## bare Pt(111) slab, reaction Ru(tmm)(CO)3 → Ru(tmm)(CO)2* + CO* (Ru(tmm)(CO)3 = tricarbonyl(trimethylenemethane)ruthenium) at a full inhibitor layer of pyridine (bound by pyridine → C5H4N* + ½ H2; 4.2 per nm²), less one molecule per cell,, surface cell area 1.67 nm², p = 10 Pa
transition-state theory on rev-vdW-DF2//r2SCAN+rVV10 results
remark: not checked against measurements; from a constrained structure, not a true saddle; the inhibitors move aside, over an unknown barrier; the top may be a constrained point on the way into the layer; with estimated vibrations
Arrhenius activation energy E$_{a}$ with the adsorbed state as initial state, T = 250 °C: 0.68 eV
decadic logarithm of the rate coefficient in s⁻¹ for reaction out of the adsorbed state at 250 °C: 5.5
log10 of the backward rate constant (s⁻¹) at 250 °C: 2.6
base-10 logarithm of the per-site forward rate in s⁻¹ at 250 °C, assuming no reverse reaction: -4.5

## bare Ru(0001) slab, reaction C6H5S* + H2O → PhSH + OH* at a full inhibitor layer of benzenethiol (bound by PhSH → C6H5S* + ½ H2; 1.9 per nm²), surface cell area 1.57 nm², p = 10 Pa
transition-state theory on r2SCAN+rVV10 results
remark: this method missed its lab check on layers' densities and losses
Arrhenius activation energy E$_{a}$ with the adsorbed state as initial state, T = 250 °C: 0.99 eV
log10 A (s⁻¹), reaction from the adsorbed state, 250 °C: 10.8
decadic logarithm of the rate coefficient in s⁻¹ for reaction out of the adsorbed state at 250 °C: 1.2
log10 of the backward rate constant (s⁻¹) at 250 °C: 12.5
activation energy from the local Arrhenius slope for gaseous product desorption at 250 °C: 3.19 eV
lg(A/s⁻¹), desorption of the gaseous product, T = 250 °C: 19.5

## amorphous HfO2 with 6.7 OH per nm², reaction O-H* + GaMe3 → O-GaMe2* + CH4 (GaMe3 = trimethylgallium) at a full inhibitor layer of (dimethylamino)trimethylsilane (bound by SiMe3(NMe2) + H* → SiC3H9* + C2H7N; 2.5 per nm²), less one molecule per cell,, 1.19 nm² cell, gas at 10 Pa
transition-state theory on HSE06-D3(BJ)//r2SCAN+rVV10 results
remark: not checked against measurements; one patch of a glass that a learned potential made; with estimated vibrations
Arrhenius activation energy E$_{a}$ with the adsorbed state as initial state, T = 250 °C: 0.38 eV
decadic logarithm of the rate coefficient in s⁻¹ for reaction out of the adsorbed state at 250 °C: 9.5
log10 of the backward rate constant (s⁻¹) at 250 °C: -7.0
activation energy from the local Arrhenius slope for gaseous product desorption at 250 °C: 0.20 eV
decadic logarithm of the rate constant for release of the gaseous product from the surface in s⁻¹ at 250 °C: 10.7
log10 of the reactive sticking coefficient at 250 °C: -0.1

## bare Cu(111), reaction [C4H7O2]* + HfCl4 → Cl* + [C4H7O2]HfCl3* at a full inhibitor layer of butanoic acid (bound by nPrCOOH → C4H7O2* + ½ H2; 6.1 per nm²), 1.48 nm² cell, gas at 10 Pa
transition-state theory on rev-vdW-DF2//r2SCAN+rVV10 results
remark: not checked against measurements; from a constrained structure, not a true saddle; the top may be a constrained point on the way into the layer; with estimated vibrations
Arrhenius activation energy E$_{a}$ with the adsorbed state as initial state, T = 250 °C: 1.89 eV
decadic logarithm of the rate coefficient in s⁻¹ for reaction out of the adsorbed state at 250 °C: -5.5
log10 of the backward rate constant (s⁻¹) at 250 °C: 2.0
base-10 logarithm of the per-site forward rate in s⁻¹ at 250 °C, assuming no reverse reaction: -15.7

## bare Mo(110) slab, reaction Ta(NtBu)(NMe2)3 → C10H26N4Ta* + H* (by C-H scission; Ta(NtBu)(NMe2)3 = (tert-butylimido)tris(dimethylamido)tantalum) at a full inhibitor layer of butanethiol (bound by BuSH → C4H9S* + ½ H2; 5.9 per nm²), less one molecule per cell,, surface cell area 1.54 nm², p = 10 Pa
transition-state theory on r2SCAN+rVV10 results
remark: not checked against measurements; from a constrained structure, not a true saddle; its electronic state is in doubt; with estimated vibrations
Arrhenius activation energy E$_{a}$ with the adsorbed state as initial state, T = 250 °C: 3.11 eV
log10 A (s⁻¹), reaction from the adsorbed state, 250 °C: 9.7
decadic logarithm of the rate coefficient in s⁻¹ for reaction out of the adsorbed state at 250 °C: -20.3

## tungsten (110) surface with an ordered (2×1) oxygen adlayer in three-fold hollows at half-monolayer coverage, reaction Hf(NMe2)4 → C8H23HfN4* + H* (by C-H scission, on the surface's metal atoms; Hf(NMe2)4 = tetrakis(dimethylamido)hafnium) at a full inhibitor layer of aniline (bound by aniline → C6H6N* + ½ H2; 3.5 per nm²), less one molecule per cell,, surface cell area 1.70 nm², p = 10 Pa
transition-state theory on r2SCAN+rVV10 results
remark: not checked against measurements; with estimated vibrations
Arrhenius activation energy E$_{a}$ with the adsorbed state as initial state, T = 250 °C: 0.43 eV
log10 A (s⁻¹), reaction from the adsorbed state, 250 °C: 8.1
decadic logarithm of the rate coefficient in s⁻¹ for reaction out of the adsorbed state at 250 °C: 4.0
log10 of the reactive sticking coefficient at 250 °C: -5.3

## amorphous TiO2 with 4.1 OH per nm², reaction Ru(acac)2(CO)2 → Ru(acac)(CO)2* + acac* (Ru(acac)2(CO)2 = bis(acetylacetonato)dicarbonylruthenium), 1.46 nm² cell, gas at 10 Pa
transition-state theory on HSE06-D3(BJ)//r2SCAN+rVV10 results
remark: r2SCAN+rVV10 missed its lab check on sticking probabilities; a lower, reacted state exists; one patch of a glass that a learned potential made; the saddle may be that of another motion
Arrhenius activation energy E$_{a}$ with the adsorbed state as initial state, T = 250 °C: 0.48 eV
decadic logarithm of the rate coefficient in s⁻¹ for reaction out of the adsorbed state at 250 °C: 8.6
log10 of the backward rate constant (s⁻¹) at 250 °C: 12.6
base-10 logarithm of the per-site forward rate in s⁻¹ at 250 °C, assuming no reverse reaction: 4.1

## H-covered Si$_{0.5}$Ge$_{0.5}$(100)-(2×1) in which both atoms of every dimer carry one H each, reaction Ge-H* + Ru(tmm)(CO)3 → Ge-Ru(CO)3(tmm·H)* (Ru(tmm)(CO)3 = tricarbonyl(trimethylenemethane)ruthenium), surface cell area 1.22 nm², p = 10 Pa
transition-state theory on HSE06-D3(BJ)//r2SCAN+rVV10 results
remark: r2SCAN+rVV10 missed its lab check on sticking probabilities; a higher saddle may lie on the way; an unconfirmed saddle; from a constrained structure, not a true saddle; one random arrangement of the alloy
Arrhenius activation energy E$_{a}$ with the adsorbed state as initial state, T = 250 °C: 1.56 eV
decadic logarithm of the rate coefficient in s⁻¹ for reaction out of the adsorbed state at 250 °C: -1.7
log10 of the backward rate constant (s⁻¹) at 250 °C: -7.2
log10 of the reactive sticking coefficient at 250 °C: -14.3

## a-WO$_{3}$ surface (4.1 OH nm⁻²) representing the native oxide of tungsten, reaction O-H* + MoCl5 → O-MoCl4* + HCl at a full inhibitor layer of trimethoxy(propyl)silane (bound by Si(nPr)(OMe)3 + H* → SiC5H13O2* + CH4O; 2.0 per nm²), less one molecule per cell,, surface cell area 1.46 nm², p = 10 Pa
transition-state theory on r2SCAN+rVV10 results
remark: not checked against measurements; from a constrained structure, not a true saddle; one patch of a glass that a learned potential made; with estimated vibrations
Arrhenius activation energy E$_{a}$ with the adsorbed state as initial state, T = 400 °C: 1.00 eV
log10 A (s⁻¹), reaction from the adsorbed state, 400 °C: 13.2
decadic logarithm of the rate coefficient in s⁻¹ for reaction out of the adsorbed state at 400 °C: 5.7
log10 of the reactive sticking coefficient at 400 °C: -5.2

## NH$_{2}$/NH-terminated amorphous Si$_{3}$N$_{4}$ (4.3 NH$_{2}$/nm², 4.3 NH/nm²), reaction N-H* + Ru(EtCp)2 → N-Ru(EtCp)* + EtCpH (Ru(EtCp)2 = bis(ethylcyclopentadienyl)ruthenium) at a full inhibitor layer of pinacolborane (bound by HBpin + H* → BC6H12O2* + H2; 1.7 per nm²), surface cell area 1.16 nm², p = 10 Pa
transition-state theory on ωB97M-V//r2SCAN+rVV10 results
remark: not checked against measurements; its edge-sharing tetrahedra may be unusually reactive; one patch of a glass that a learned potential made; the slab has a lower form; with estimated vibrations
Arrhenius activation energy E$_{a}$ with the adsorbed state as initial state, T = 250 °C: 2.89 eV
decadic logarithm of the rate coefficient in s⁻¹ for reaction out of the adsorbed state at 250 °C: -14.9
log10 of the backward rate constant (s⁻¹) at 250 °C: 8.2
activation energy from the local Arrhenius slope for gaseous product desorption at 250 °C: 1.03 eV
decadic logarithm of the rate constant for release of the gaseous product from the surface in s⁻¹ at 250 °C: 8.5
log10 of the reactive sticking coefficient at 250 °C: -25.7

## α-cristobalite SiO$_{2}$(101) slab terminated with OCH$_{3}$ at 4.9 groups/nm², reaction OMe* + MoOCl4 → Cl* + MoOCl3(OMe), surface cell area 1.63 nm², p = 10 Pa
transition-state theory on r2SCAN+rVV10 results
remark: this method missed its lab check on sticking probabilities
Arrhenius activation energy E$_{a}$ with the adsorbed state as initial state, T = 250 °C: 1.35 eV
log10 A (s⁻¹), reaction from the adsorbed state, 250 °C: 11.8
decadic logarithm of the rate coefficient in s⁻¹ for reaction out of the adsorbed state at 250 °C: -1.2
log10 of the backward rate constant (s⁻¹) at 250 °C: 1.9
log10 of the reactive sticking coefficient at 250 °C: -12.6

## AlN(0001) fully covered by NH$_{2}$ and NH$_{3}$ in a 3:1 ratio, one per top Al site, reaction N-H* + Si(nPr)(OMe)3 → N-Si(nPr)(OMe)2* + MeOH (Si(nPr)(OMe)3 = trimethoxy(propyl)silane), surface cell area 1.00 nm², p = 10 Pa
transition-state theory on r2SCAN+rVV10 results
remark: this method missed its lab check on sticking probabilities; a higher saddle may lie on the way; an unconfirmed saddle; from a constrained structure, not a true saddle; the polar slab has an unscreened field
Arrhenius activation energy E$_{a}$ with the adsorbed state as initial state, T = 250 °C: 2.01 eV
log10 A (s⁻¹), reaction from the adsorbed state, 250 °C: 9.0
decadic logarithm of the rate coefficient in s⁻¹ for reaction out of the adsorbed state at 250 °C: -10.4
log10 of the backward rate constant (s⁻¹) at 250 °C: 2.0
log10 of the reactive sticking coefficient at 250 °C: -21.7

## bare TiN(100), reaction AlHMe2 → C2H6Al* + H* (by C-H scission, on the surface's metal atoms; AlHMe2 = hydridodimethylaluminium) at a full inhibitor layer of butanethiol (bound by BuSH → C4H9S* + ½ H2; 5.6 per nm²), less one molecule per cell,, 1.78 nm² cell, gas at 10 Pa
transition-state theory on r2SCAN+rVV10 results
remark: not checked against measurements; from a constrained structure, not a true saddle; the inhibitors move aside, over an unknown barrier; the reference layer relaxed to a lower form; with estimated vibrations
Arrhenius activation energy E$_{a}$ with the adsorbed state as initial state, T = 250 °C: 1.33 eV
log10 A (s⁻¹), reaction from the adsorbed state, 250 °C: 13.2
decadic logarithm of the rate coefficient in s⁻¹ for reaction out of the adsorbed state at 250 °C: 0.4
log10 of the reactive sticking coefficient at 250 °C: -8.1

## hydroxyl-covered hexagonal La$_{2}$O$_{3}$(0001) (OH coverage 10.0 nm⁻²), reaction O-H* + HfCl4 → O-HfCl3* + HCl at a full inhibitor layer of aniline (bound by aniline + OH* → C6H6N* + H2O; 3.3 per nm²), less one molecule per cell,, surface cell area 1.20 nm², p = 10 Pa
transition-state theory on ωB97M-V//r2SCAN+rVV10 results
remark: not checked against measurements; from a constrained structure, not a true saddle; the slab has a lower form; the surface has many forms, and lower ones may exist; the true top may be higher; with estimated vibrations
Arrhenius activation energy E$_{a}$ with the adsorbed state as initial state, T = 250 °C: 0.67 eV
decadic logarithm of the rate coefficient in s⁻¹ for reaction out of the adsorbed state at 250 °C: 8.5
log10 of the reactive sticking coefficient at 250 °C: 0.0

## amorphous Al2O3 with 7.2 OH per nm², carrying the product of O-H* + Ru(C6H6)(chd) → O-Ru(C6H6)(chd·H)*, reaction Ru(C6H6)(chd·H)* + H2 → Ru(chd·H)(H2)* + C6H6 (with the co-reactant's H-H bond parted), 1.11 nm² cell, gas at 10 Pa
transition-state theory on HSE06-D3(BJ)//r2SCAN+rVV10 results
remark: not checked against measurements; a higher saddle may lie on the way; a lower path may exist; one patch of a glass that a learned potential made; the slab has a lower form; with estimated vibrations
Arrhenius activation energy E$_{a}$ with the adsorbed state as initial state, T = 250 °C: 1.01 eV
decadic logarithm of the rate coefficient in s⁻¹ for reaction out of the adsorbed state at 250 °C: 2.4
log10 of the reactive sticking coefficient at 250 °C: -10.3

## bare Co(0001) slab, reaction Ru(EtCp)2 → C14H17Ru* + H* (by C-H scission; Ru(EtCp)2 = bis(ethylcyclopentadienyl)ruthenium) at a full inhibitor layer of butanal (bound by butanal → C4H7O* + ½ H2; 6.1 per nm²), less one molecule per cell,, surface cell area 1.47 nm², p = 10 Pa
transition-state theory on r2SCAN+rVV10 results
remark: not checked against measurements; the reference layer relaxed to a lower form; with estimated vibrations
Arrhenius activation energy E$_{a}$ with the adsorbed state as initial state, T = 250 °C: 1.36 eV
decadic logarithm of the rate coefficient in s⁻¹ for reaction out of the adsorbed state at 250 °C: 0.0

## amorphous MoO3 with 4.1 OH per nm² (a model of molybdenum's native oxide), carrying the product of O-H* + Ru(dmpd)2 → O-Ru(dmpd)* + Hdmpd, reaction Ru(dmpd)* + H2 → RuH(dmpd)* + H* (with that H on an atom that held the fragment), surface cell area 1.46 nm², p = 10 Pa
transition-state theory on r2SCAN+rVV10 results
remark: not checked against measurements; from a constrained structure, not a true saddle; one patch of a glass that a learned potential made; the precursor's own reaction is doubtful; with estimated vibrations
Arrhenius activation energy E$_{a}$ with the adsorbed state as initial state, T = 250 °C: 1.06 eV
log10 A (s⁻¹), reaction from the adsorbed state, 250 °C: 11.8
decadic logarithm of the rate coefficient in s⁻¹ for reaction out of the adsorbed state at 250 °C: 1.6
log10 of the backward rate constant (s⁻¹) at 250 °C: 1.1
base-10 logarithm of the per-site forward rate in s⁻¹ at 250 °C, assuming no reverse reaction: -6.2

## hydroxylated monoclinic ZrO2(-111), with 4.5 bridging OH per nm², reaction C2H5O* + H2O → EtOH + OH* at a full inhibitor layer of ethanol (bound by EtOH + OH* → C2H5O* + H2O; 4.5 per nm²), 1.33 nm² cell, gas at 10 Pa
transition-state theory on ωB97M-V//r2SCAN+rVV10 results
remark: r2SCAN+rVV10 missed its lab check on layers' densities and losses; a lower path may exist
Arrhenius activation energy E$_{a}$ with the adsorbed state as initial state, T = 250 °C: 0.94 eV
decadic logarithm of the rate coefficient in s⁻¹ for reaction out of the adsorbed state at 250 °C: 3.9
log10 of the backward rate constant (s⁻¹) at 250 °C: 12.9
log10 of the reactive sticking coefficient at 250 °C: -2.6

## distorted bare cubic TaN(100) surface, reaction HfCpCl3 → C5H4Cl3Hf* + H* (by C-H scission, on the surface's metal atoms; HfCpCl3 = trichloro(cyclopentadienyl)hafnium), surface cell area 1.54 nm², p = 10 Pa
transition-state theory on r2SCAN+rVV10 results
remark: this method missed its lab check on sticking probabilities; its electronic state is in doubt; the ideal slab's distortion is peculiar to this cell; with estimated vibrations
Arrhenius activation energy E$_{a}$ with the adsorbed state as initial state, T = 250 °C: 1.01 eV
log10 A (s⁻¹), reaction from the adsorbed state, 250 °C: 12.5
decadic logarithm of the rate coefficient in s⁻¹ for reaction out of the adsorbed state at 250 °C: 2.8

## disordered RuO2 layer on Ru(0001), with 3.8 OH per nm² (a model of ruthenium's native oxide), reaction O-H* + Hf(NMe2)4 → O-Hf(NMe2)3* + HNMe2 (Hf(NMe2)4 = tetrakis(dimethylamido)hafnium) at a full inhibitor layer of acetylacetone (enol) (bound by Hacac + OH* → C5H7O2* + H2O; 2.5 per nm²), 1.57 nm² cell, gas at 10 Pa
transition-state theory on optB88-vdW//r2SCAN+rVV10 results
remark: not checked against measurements; an upper limit; its electronic state is in doubt; one patch of a glass that a learned potential made; with estimated vibrations
Arrhenius activation energy E$_{a}$ with the adsorbed state as initial state, T = 250 °C: 0.45 eV
decadic logarithm of the rate coefficient in s⁻¹ for reaction out of the adsorbed state at 250 °C: 8.8
log10 of the backward rate constant (s⁻¹) at 250 °C: 12.6
log10 of the reactive sticking coefficient at 250 °C: 0.0

## (2×1)-reconstructed Si(100) with each dimer capped by one NH$_{2}$ and one H (NH$_{2}$ groups all on the same side of the row), reaction Mo(CO)6 → Mo(CO)5* + CO, surface cell area 1.18 nm², p = 10 Pa
transition-state theory on ωB97M-V//r2SCAN+rVV10 results
remark: r2SCAN+rVV10 missed its lab check on sticking probabilities
Arrhenius activation energy E$_{a}$ with the adsorbed state as initial state, T = 250 °C: 1.46 eV
decadic logarithm of the rate coefficient in s⁻¹ for reaction out of the adsorbed state at 250 °C: -1.1
log10 of the backward rate constant (s⁻¹) at 250 °C: 3.6
log10 of the reactive sticking coefficient at 250 °C: -13.5

## bare Ta(110) slab, reaction Hf(NMe2)4 → C8H23HfN4* + H* (by C-H scission; Hf(NMe2)4 = tetrakis(dimethylamido)hafnium), surface cell area 1.23 nm², p = 10 Pa
transition-state theory on r2SCAN+rVV10 results
remark: this method missed its lab check on sticking probabilities
Arrhenius activation energy E$_{a}$ with the adsorbed state as initial state, T = 250 °C: 0.26 eV
log10 A (s⁻¹), reaction from the adsorbed state, 250 °C: 12.6
decadic logarithm of the rate coefficient in s⁻¹ for reaction out of the adsorbed state at 250 °C: 10.1
log10 of the backward rate constant (s⁻¹) at 250 °C: -5.4
log10 of the reactive sticking coefficient at 250 °C: 0.0